First-principles data

Q: What does r2SCAN+rVV10 give for anatase-phase TiO$_2$ in which 1 Ga and 1 Sb replace Ti atoms in a cell of 16 formula units (zero-stress geometry in Pm, lowest-energy atomic arrangement found, directions of the perfect anatase cell, taking a ≤ b) (remark: not checked against measurements)?
A: The lattice constant a is 3.779 Å, the lattice constant b is 3.789 Å, the lattice constant c is 9.574 Å and the volume per formula unit is 34.27 Å³.

Task: estimate the HISS result for Os replacing Sn in rutile tin dioxide (N↑ − N↓ equivalent to 3 μB at q = +1 and 2 μB at q = 0) (remark: such barriers missed their lab check, and real ones can be far lower).
Answer: classical capture barrier from the configuration-coordinate curves (electron capture at charge +1) 0.14 eV, Marcus capture barrier (electron capture at charge +1) 0.13 eV, classical capture barrier from the configuration-coordinate curves (hole capture at charge 0) 1.18 eV and Marcus capture barrier (hole capture at charge 0) 1.12 eV

Task: estimate the HSE result for Cu replacing Cd in ordered Mg$_{0.75}$Cd$_{0.25}$Te (space group P$\bar{4}$3m) (alloy with ordered site occupancies).
Answer: distance from the Cu atom to its nearest neighbour, Te (charge +1) 2.57 Å, displacement of the Cu atom from the lattice site (charge +1) 0.12 Å, distance from the Cu atom to its nearest neighbour, Te (charge 0) 2.63 Å, displacement of the Cu atom from the lattice site (charge 0) 0.01 Å, distance from the Cu atom to its nearest neighbour, Te (charge -1) 2.64 Å and displacement of the Cu atom from the lattice site (charge -1) 0.01 Å

Q: What does HSE give for C on O's site next to Nb on Hf's site in monoclinic HfO2 (space group P21/c) (in its lowest form at each charge) (remark: not checked against measurements)?
A: The change in formation energy at a hydrostatic volume change of -1.5% (charge -1, Fermi level at the valence band top) is 49 meV, the change in formation energy at a hydrostatic volume change of +1.5% (charge -1, Fermi level at the valence band top) is -26 meV, the change in formation energy at -2% biaxial strain in the (001) plane (charge -1, Fermi level at the valence band top) is 86 meV, the change in formation energy at +2% biaxial strain in the (001) plane (charge -1, Fermi level at the valence band top) is -44 meV, the change in formation energy at -1% strain under uniaxial stress along [100] (charge -1, Fermi level at the valence band top) is 46 meV and the change in formation energy at +1% strain under uniaxial stress along [100] (charge -1, Fermi level at the valence band top) is -41 meV.

Task: estimate the PBEsol on HSE06 geometries result for N on P's site next to interstitial H in zinc-blende GaP (space group F-43m) (charge 0, spin 1/2, about C3v symmetry, nucleus: P with 4 Ga at 2.33 to 2.36 Å, 2.33 Å from the atom with the most spin, mean of 3 alike).
Answer: net spin on the atom (in its Voronoi cell) 0.049 electrons

Q: What does ωB97M-V/SMD//B3LYP-D4 give for cleavage of the Ge-Ge linkage in Ge(OGeH$_3$)$_3$-GeH$_3$, a cluster model of Ge beneath its native oxide, by aqueous HF$_2$⁻ (3 added explicit waters, c(etchant) = 1 mol/L, along the associative path) (remark: this method missed its lab check; the change with temperature is unreliable; rough, as its top isn't a saddle; ωB97M-V's barriers for Ge and SiGe are far above those from measured etch rates)?
A: The Gibbs energy barrier at 80 °C (largest rise from the reactants or any minimum reached first) is 149.9 kJ/mol and the log10 of the Eyring rate per bond in s⁻¹ (80 °C, 1 mol/L of etchant) is -9.3.

Task: estimate the r2SCAN+rVV10 on rev-vdW-DF2 geometries result for an ordered monolayer of the carboxylic acid C3H6O2 (R-COOH → RCOO* + H*, R = ethyl, H* on a surface anion) on adsorbate-free wurtzite-structure ZnO(10$\bar{1}$0) (4.47 molecules per square nanometre, with 3 in the computational cell) (remark: this kind of calculation missed its lab check; such changes were mostly too negative).
Answer: change in work function on coating (the step in the vacuum level, with no band bending) -0.45 eV

Task: estimate the r²SCAN result for an O atom (bonded to 1 In and 2 Zn; to 2 In and 2 Zn without the defect; 2.26 Å from the defect) at interstitial H (charge -1; as a hydroxyl; nearest metals Zn at 2.3 Å, In at 2.5 Å, In at 2.7 Å, In at 2.8 Å and In at 2.9 Å) in amorphous indium zinc oxide with an atomic In:Zn ratio of 2:1 (remark: such values missed their lab check; a learned potential made the glass; it may ionize in a larger cell; metals trap two of the electrons, and in HSE06 such forms are almost never as stable as charge +1).
Answer: quadrupole coupling C_Q of ¹⁷O 4.37 MHz and field-gradient asymmetry η 0.36